1. ZrC on Si(110): r²SCAN interface energy 1.07 J/m²
2. a-Al0.7B0.3O1.29N0.14 deposited on gallium nitride: r²SCAN (remark: a learned potential made the glass) insulator density 2.446 g/cm³, insulator's optical permittivity 2.492